Simulation summary

Hf0.5Zr0.5O2 in the centrosymmetric, antipolar orthorhombic Pbca structure (epitaxially strained to the (111) plane of the polar phase at -2% biaxial strain, in its own lowest-energy orientation, single Hf16Zr16O64 SQS) was studied in DFT (PBEsol) (remark: not checked against measurements), where its theoretical band gap equals 4.00 eV. P42/nmc tetragonal HfO2, Tm on 12.5% of cation sites, compensating O vacancies on 3.12% of O sites (zero pressure, one Hf28Tm4O62 SQS) was studied in DFT (PBEsol) (remark: not checked against measurements; the tetragonal cell is distorted, and is tetragonal only on average; nearer to cubic than to tetragonal; 4f levels left out), where its theoretical band gap (counting any defect levels) equals 4.27 eV. Within DFT-LDA, ZrO2:Ge in the polar orthorhombic phase at 6.25% cation substitution, the dopants filling adjacent (010) cation planes in turn (supercell of Zr30Ge2O64, σij = 0 for all components) (remark: not checked against measurements) is found to have a theoretical band gap (counting any defect levels) of 3.88 eV. planar-constrained hexagonal h-ZnO with 16.7% of the cations replaced by Mg (epitaxial constraint: wurtzite-phase (0001), biaxial strain +2%, single quasirandom configuration, Zn40Mg8O48) was studied in HSE06 on r2SCAN+rVV10 geometries (remark: this method missed its lab check), where its theoretical band gap (counting any defect levels) equals 3.30 eV. Within HSE06 on r2SCAN+rVV10 geometries, wurtzite Al0.75Sc0.25N with Ge on 12.5% of the cation sites and compensating vacancies on 4.17% of the cation sites (stress-free, one quasi-random Al28Sc12Ge6N48 cell) (remark: this method missed its lab check) is found to have a theoretical band gap (counting any defect levels) of 3.72 eV. perovskite SrTiO3 with 1 Sr vacancy and 1 O vacancy in 8 formula units (lowest arrangement found, stress-free, space group Cm) was studied in HSE06 on r2SCAN+rVV10 geometries (remark: not checked against measurements), where its theoretical band gap equals 3.52 eV. Within DFT-LDA, perovskite SrTiO3 with 2 substitutional Al_Ti and 1 V_O in 8 formula units (lowest arrangement found, stress-free, space group Amm2) (remark: not checked against measurements) is found to have a theoretical band gap of 1.71 eV. Within DFT (PBEsol), Zr3Sr4O10 (P2_1/c) (remark: this method missed its lab check; the Ruddlesden-Popper cell can't hold tilts that may lower it) is found to have a theoretical band gap of 3.75 eV. Within HSE06 on r2SCAN+rVV10 geometries, antipolar orthorhombic (Pbca) ZrO2 with La on 12.5% of the cation sites and compensating vacancies on 3.12% of the O sites, with the dopants filling adjacent cation planes in turn, normal to the polar phase's b axis (supercell of Zr28La4O62, σij = 0 for all components) (remark: not checked against measurements) is found to have a theoretical band gap (counting any defect levels) of 4.88 eV. Within HSE06 on r2SCAN+rVV10 geometries, non-polar orthorhombic (Pbcn) HfO2 with Si on 6.25% of the cation sites, with the dopants filling adjacent cation planes in turn, normal to the polar phase's c axis (supercell of Hf30Si2O64, σij = 0 for all components) (remark: not checked against measurements) is found to have a theoretical band gap (counting any defect levels) of 6.04 eV. planar-constrained hexagonal h-GaN with 50% of the cations replaced by Sc (epitaxial constraint: wurtzite-phase (0001), biaxial strain +3%, single quasirandom configuration, Ga24Sc24N48) was studied in HSE06 on r2SCAN+rVV10 geometries (remark: this method missed its lab check), where its theoretical band gap (counting any defect levels) equals 2.51 eV. polar orthorhombic (Pca21) ZrO2 with Ce on 6.25% of the cation sites (stress-free, one quasi-random Zr30Ce2O64 cell, lowest unconstrained path found for polarization reversal in 32 formula units) was studied in HSE06 on r2SCAN+rVV10 geometries, where its theoretical band gap (at the transition state) equals 4.12 eV. Within HSE06 on r2SCAN+rVV10 geometries, perovskite SrHfO3 with 1 Ga for Hf and 1 interstitial H in 8 formula units (lowest arrangement found, stress-free, space group P1) (remark: not checked against measurements) is found to have a theoretical band gap of 5.82 eV. antipolar orthorhombic (Pbca) HfO2 with V on 12.5% of the cation sites and charge-compensating vacancies on 3.12% of the cation sites (zero pressure, one Hf27V4O64 SQS) was studied in r2SCAN meta-GGA (remark: not checked against measurements), where its theoretical band gap (counting any defect levels) equals 1.87 eV. gadolinium–cerium co-doped tetragonal ZrO2 (P42/nmc), on 6.25% and 3.12% of cation sites respectively, with 1.56% of O sites vacant as compensation (zero pressure, one Zr29Gd2CeO63 SQS) was studied in HSE06 hybrid DFT (remark: not checked against measurements; 4f levels left out), where its theoretical band gap (counting any defect levels) equals 4.15 eV. Within HSE06 hybrid DFT, P21/c ZrO2 with 6.25% of the cations replaced by Dy, charge-balanced by O vacancies at 1.56% site concentration (zero pressure, one Zr30Dy2O63 SQS) (remark: not checked against measurements; 4f levels left out) is found to have a theoretical band gap (counting any defect levels) of 5.24 eV. Within r2SCAN+rVV10, an anatase cell of 8 TiO2 units in which strontium replaces 1 of the titanium atoms and fluorine replaces 2 of the oxygen atoms (space group P-42m, lowest-energy configuration sampled, fully relaxed at zero pressure) (remark: not checked against measurements) is found to have a theoretical band gap of 2.45 eV. tetragonal ZrO2 in P42/nmc with Nb at 12.5% of the cation sites and cation vacancies at 3.12% of the cation sites for charge neutrality (zero pressure, one Zr27Nb4O64 SQS) was studied in HSE06 hybrid DFT (remark: not checked against measurements; the tetragonal cell is distorted, and is tetragonal only on average), where its theoretical band gap (counting any defect levels) equals 4.85 eV. Within DD-PBE0 on r2SCAN+rVV10 geometries, rutile-structured TiO2 with 2 boron substituted for titanium and 1 missing oxygen atom per 8 formula units (most stable of the configurations tested, unstressed, P1 space group) (remark: not checked against measurements; the rutile cell is probably only metastable) is found to have a theoretical band gap of 4.03 eV. Within DD-PBE0 on r2SCAN+rVV10 geometries, perovskite-phase SrTiO3 with Ba occupying 3 of the Sr sites in 4 formula units (lowest-energy ordering sampled, stress-free Pm structure) (remark: not checked against measurements; a lower form of the perovskite cell exists) is found to have a theoretical band gap of 3.72 eV. Within HSE06 on r2SCAN+rVV10 geometries, a superlattice of alternating (111) layers of perovskite SrTiO3 and SrSnO3 (P21/c symmetry, alternating blocks of 1 and 1 cation planes, mechanically free) (remark: not checked against measurements) is found to have a theoretical band gap of 4.82 eV. Within HSE06 on r2SCAN+rVV10 geometries, tetragonal (P42/nmc) HfO2 with Si on 12.5% of the cation sites (stress-free, one quasi-random Hf28Si4O64 cell) (remark: not checked against measurements; the tetragonal cell is distorted, and is tetragonal only on average) is found to have a theoretical band gap (counting any defect levels) of 5.73 eV. Within HSE06 on r2SCAN+rVV10 geometries, Al-substituted polar orthorhombic Hf0.5Zr0.5O2 with Al on 6.25% of cation sites and 1.56% of the O sites vacant to compensate it (epitaxially strained to the (111) plane of the polar phase at -1% biaxial strain, in its own lowest-energy orientation, single Hf15Zr15Al2O63 SQS) (remark: not checked against measurements) is found to have a theoretical band gap (counting any defect levels) of 5.24 eV. Within HSE06 on r2SCAN+rVV10 geometries, Hf0.5Zr0.5O2 in the monoclinic P21/c phase with cation-site fractions of 12.5% Y and 6.25% Ti and a compensating O-site vacancy fraction of 3.12% (zero pressure, one Hf13Zr13Y4Ti2O62 SQS) (remark: not checked against measurements) is found to have a theoretical band gap (counting any defect levels) of 4.58 eV. Sc:ZrO2 in the antipolar Pbca phase, 6.25 cation% Sc, with compensating V_O on 1.56% of O sites (epitaxially strained to the (001) plane of the polar phase at +2% biaxial strain, in its own lowest-energy orientation, single Zr30Sc2O63 SQS) was studied in r2SCAN meta-GGA (remark: not checked against measurements), where its theoretical band gap (counting any defect levels) equals 3.95 eV. Within HSE06 on r2SCAN+rVV10 geometries, TiO2 in the rutile structure with Ti partially replaced by Al and Ta (1 and 1, respectively, in 16 formula units) (lowest arrangement found, stress-free, space group Fmmm) (remark: not checked against measurements) is found to have a theoretical band gap of 3.42 eV. Y-substituted GaN in the zinc blende structure, with an Y cation site fraction of 8.33% (zero pressure, one Ga44Y4N48 SQS) was studied in r2SCAN meta-GGA (remark: the same calculation in HSE06 missed its lab check), where its theoretical band gap (counting any defect levels) equals 2.22 eV. rutile TiO2 ((001) film at -2% biaxial strain, space group P42/mnm) was studied in r2SCAN+rVV10 (remark: not checked against measurements), where its theoretical band gap equals 2.23 eV. polar orthorhombic Hf0.5Zr0.5O2 (space group 29) with a cation-site Ge fraction of 6.25% (uniform switching with polar-spacer interchange, (111) film, ε_biax = 0%, one quasirandom Hf15Zr15Ge2O64 cell) was studied in HSE06 on r2SCAN+rVV10 geometries (remark: another path to the same state is lower), where its theoretical band gap (at the transition state) equals 5.81 eV. the non-polar Pbcn phase of HfO2 with 3.12% of the cations replaced by Y and 3.12% by Ta (zero pressure, one Hf30YTaO64 SQS) was studied in DFT (PBEsol) (remark: not checked against measurements), where its theoretical band gap (counting any defect levels) equals 4.32 eV. w-GaN:Er with Er at 8.33% of cation sites (zero pressure, one Ga44Er4N48 SQS) was studied in HSE06 hybrid DFT (remark: this method missed its lab check; 4f levels left out), where its theoretical band gap (counting any defect levels) equals 3.17 eV. Within HSE06 hybrid DFT, wurtzite AlN with Sr on 4.17% of the cation sites and Zr on 4.17% of the cation sites (stress-free, one quasi-random Al44Sr2Zr2N48 cell) (remark: this method missed its lab check) is found to have a theoretical band gap (counting any defect levels) of 4.49 eV.